Computed values

formula	space group	functional	result
Au2Ag2Ca5	Cmce	r2SCAN	mean net atomic charge of Ca from Bader analysis 1.35 e; mean net atomic charge of Ag from Bader analysis -1.62 e; mean net atomic charge of Au from Bader analysis -1.75 e
RbLi2RuCl8	P-1	r²SCAN+rVV10	calculated Eg^dir 0.33 eV
K2BrF8	C2/m	r2SCAN	energy separation to the next valence band of the same spin 0.12 eV; energy spacing ΔE between the α- and β-spin valence-band tops 0.14 eV
CuTi5	P-62m	r2SCAN	volume-specific absorption cross-section σ_abs/V of a small sphere in H₂O (400–700 nm) 14 μm²/μm³; volume-specific absorption cross-section σ_abs/V of a small sphere in H₂O (700–1350 nm) 3.7 μm²/μm³
K2SrCaF6	P21/c	r2SCAN	electron effective mass 0.57 m0
Nb2BaFr2O7	C2/m	r2SCAN	electron effective mass along the a axis 0.48 m0; electron effective mass along [010] 0.68 m0
Ba8AgAu5	I-4	r2SCAN	single-crystal elastic constant C11 43.1 GPa; single-crystal elastic constant C12 13.2 GPa; single-crystal elastic constant C13 13.9 GPa; single-crystal elastic constant C33 42.7 GPa; single-crystal elastic constant C44 3.8 GPa; single-crystal elastic constant C66 2.0 GPa
Sc5NSe4	I4/m	r2SCAN	nearest-neighbour Sc–N distance 2.21 Å; nearest-neighbour Sc–Se distance 2.69 Å
AlFe4VSi2	R-3m	r2SCAN	cell volume per atom 11 Å^3/atom
BiRuY4	C2/c	r2SCAN	single-crystal elastic constant C46 -4.7 GPa
ZnPd2Mg6	P-3m1	r2SCAN	calculated VBM–CBM gap 0.0 eV
Mn2Rh3Pt4	C2/m	r2SCAN	ρλ figure of merit along the worst transport axis 17.9 ×10⁻¹⁶ Ω m²